First-principles data

Crystal  Symmetry  Method  Result
Sn(NH3)2Br2  Fmm2  the Bethe-Salpeter equation (on r²SCAN's bands)  total oscillator strength of the lowest bright exciton 0.47 per nm³; ΔEST 760.5 meV; lowest bright exciton oscillator strength for optimally polarised light 1.4 per nm³; lowest singlet exciton binding energy from the Bethe–Salpeter equation 0.618 eV; energy offset ΔE of the lowest optically bright exciton from the lowest singlet state 0.000 meV
KHS  P21/m  the Bethe-Salpeter equation (on r²SCAN's bands)  total oscillator strength of the lowest bright exciton 0.16 per nm³; ΔEST 650.9 meV; lowest bright exciton oscillator strength for optimally polarised light 0.5 per nm³; lowest singlet exciton binding energy from the Bethe–Salpeter equation 1.246 eV; energy offset ΔE of the lowest optically bright exciton from the lowest singlet state 74 meV
potassium silver vanadium selenide K2AgVSe4  Fddd  the Bethe-Salpeter equation (on r²SCAN's bands)  total oscillator strength of the lowest bright exciton 0.13 per nm³; ΔEST 120.0 meV; lowest bright exciton oscillator strength for optimally polarised light 0.4 per nm³; lowest singlet exciton binding energy from the Bethe–Salpeter equation 0.619 eV; energy offset ΔE of the lowest optically bright exciton from the lowest singlet state 210 meV
LiOCN  R3m  the Bethe-Salpeter equation (on r²SCAN's bands)  total oscillator strength of the lowest bright exciton 0.54 per nm³; lowest bright exciton oscillator strength for optimally polarised light 0.8 per nm³; ΔEST 850.8 meV
KMgHF2  P-3m1  the Bethe-Salpeter equation (on r²SCAN's bands)  total oscillator strength of the lowest bright exciton 8.99 per nm³; ΔEST 504.2 meV; lowest bright exciton oscillator strength for optimally polarised light 13.5 per nm³; lowest singlet exciton binding energy from the Bethe–Salpeter equation 1.604 eV; energy offset ΔE of the lowest optically bright exciton from the lowest singlet state 0.000 meV
Ga(NH3)2Cl3  C2/m  the Bethe-Salpeter equation (on r²SCAN's bands)  total oscillator strength of the lowest bright exciton 0.59 per nm³; ΔEST 302.4 meV; lowest bright exciton oscillator strength for optimally polarised light 1.8 per nm³; lowest singlet exciton binding energy from the Bethe–Salpeter equation 1.002 eV; energy offset ΔE of the lowest optically bright exciton from the lowest singlet state 0.000 meV
SnGeOF2  C2/m  the Bethe-Salpeter equation (on r²SCAN's bands)  total oscillator strength of the lowest bright exciton 2.57 per nm³; ΔEST 612.9 meV; lowest bright exciton oscillator strength for optimally polarised light 7.7 per nm³; lowest singlet exciton binding energy from the Bethe–Salpeter equation 0.645 eV; energy offset ΔE of the lowest optically bright exciton from the lowest singlet state 77 meV; energy of the first non-dark singlet exciton relative to the lowest singlet 77 meV
KPN2  I-42d  the Bethe-Salpeter equation (on r²SCAN's bands)  total oscillator strength of the lowest bright exciton 2.08 per nm³; ΔEST 89.4 meV; lowest bright exciton oscillator strength for optimally polarised light 3.1 per nm³; lowest singlet exciton binding energy from the Bethe–Salpeter equation 0.440 eV; energy offset ΔE of the lowest optically bright exciton from the lowest singlet state 0.000 meV; energy of the first non-dark singlet exciton relative to the lowest singlet 0.000 meV
cubic antiperovskite Na3HSe  -  the Bethe-Salpeter equation (on r²SCAN's bands)  total oscillator strength of the lowest bright exciton 14.85 per nm³; lowest bright exciton oscillator strength for optimally polarised light 14.8 per nm³; lowest singlet exciton binding energy from the Bethe–Salpeter equation 0.526 eV; energy offset ΔE of the lowest optically bright exciton from the lowest singlet state 0.000 meV; energy of the first non-dark singlet exciton relative to the lowest singlet 0.000 meV
cesium scandium tungsten oxide CsScW2O8  P-3m1  the Bethe-Salpeter equation (on r²SCAN's bands)  total oscillator strength of the lowest bright exciton 0.19 per nm³; ΔEST 427.7 meV; lowest singlet exciton binding energy from the Bethe–Salpeter equation 1.969 eV; energy offset ΔE of the lowest optically bright exciton from the lowest singlet state 177 meV
ReNCl4  I4  the Bethe-Salpeter equation (on r²SCAN's bands)  total oscillator strength of the lowest bright exciton 3.38 per nm³; ΔEST 477.3 meV; lowest singlet exciton binding energy from the Bethe–Salpeter equation 0.849 eV; energy offset ΔE of the lowest optically bright exciton from the lowest singlet state 357 meV
barium strontium nickel oxide BaSrNi2O6  P-6m2  the Bethe-Salpeter equation (on r²SCAN's bands)  total oscillator strength of the lowest bright exciton 0.21 per nm³; ΔEST 393.2 meV; lowest bright exciton oscillator strength for optimally polarised light 0.6 per nm³; lowest singlet exciton binding energy from the Bethe–Salpeter equation 1.297 eV; energy offset ΔE of the lowest optically bright exciton from the lowest singlet state 511 meV; energy of the first non-dark singlet exciton relative to the lowest singlet 511 meV